Within r2SCAN on HSE06 geometries, Al_i in AlN (+2 charge state, S = 1/2, near-C3v symmetry) (remark: this charge is never the stable one) is found to have a total aluminum spin population of 0.59 electrons and a total nitrogen spin population of 0.41 electrons. Within r2SCAN on HSE06 geometries, the N_O-N_O complex in corundum (Al2O3) (spin-1 center in the +2 charge state, symmetry close to C1) is found to have a total aluminum spin population of 0.18 electrons, a total nitrogen spin population of 1.57 electrons and a total oxygen spin population of 0.25 electrons.